rock-salt ZnS (space group Fm-3m)
functional: PBE+D3(BJ)
remark: doubtful: it includes the strain energy of another functional's geometry
relative total energy (P63mc phase taken as zero): 242.6 meV atom⁻¹

tetragonal stannic sulfide (space group I$\bar{4}$2d)
functional: PET-OMAD-S+D3(BJ) (machine-learned potential)
relative total energy (P63mc phase taken as zero): 159.8 meV atom⁻¹

cubic molybdenum mononitride (space group F$\bar{4}$3m)
functional: PBE
remark: doubtful: it includes the strain energy of another functional's geometry
relative total energy (P63mc phase taken as zero): 344.8 meV atom⁻¹

3C-carborundum
functional: PBE
remark: doubtful: it includes the strain energy of another functional's geometry
relative total energy (P63mc phase taken as zero): 0.49 meV atom⁻¹